DFT results

With PBEsol, we obtain for Ge7 Si6 Sn1 (R3) a formation energy of 0.04 eV per atom.

With PBEsol, we obtain for Ba2ZrTaO6 (P4/mmm) a bulk modulus of 177 GPa.